With hybrid DFT (HSE06), we obtain for rock-salt lead telluride a computed energy gap of 1.1 eV. Measurements on PbTe (Fm-3m) find a band gap of 0.31 eV (rock salt, 300 K).
Calculations on TaMo₅Pt₂ (space group P4̄m2) with r2SCAN+rVV10 yield a computed energy gap of 0.0 eV.
Calculations on zinc-blende indium phosphide (space group F4̄3m) (+2% uniaxial strain along [111]) with GW (G0W0@PBE) yield a computed energy gap of 1.0 eV. In experiments on unstrained InP (zincblende, F-43m), the band gap is 1.34 eV (298 K, direct).
Calculations on Hg₂TeS (space group P4̄m2) with hybrid DFT (HSE06) yield a computed energy gap of 0.2 eV.